Within r2SCAN+rVV10, a slab model of the monoclinic Hf0.5Zr0.5O2 (-111) surface (P21/c, free-standing, 6 cation layers) (Hf and Zr in alternate planes, bare, doped with 2 Gd for Hf and 1 O vacancy per 44 Å² cell, dopants in the outermost cation layer) (remark: this method missed its lab check) is found to have a seg. energy w.r.t. mid-slab (favorable if negative) of -1.160 eV per Gd. a free-standing (-111) film of 6 cation layers cut from monoclinic (P21/c) ZrO2 (bare, doped with 2 Gd for Zr and 1 O vacancy per 44 Å² cell, dopants in the outermost cation layer) was studied in r2SCAN+rVV10 (remark: this method missed its lab check), where its seg. energy w.r.t. mid-slab (favorable if negative) equals -1.038 eV per Gd.